Calculated properties

r2SCAN+rVV10 gives Sb4TeSe5 [Pmn2_1] a formation energy of -0.25 eV/atom.
DFT (r2SCAN) predicts that the (0001) facet of zinc molybdenum nitride (ZnMoN2) [P6_3/mmc] (remark: may be polar) has a surface energy of 2.26 J/m2.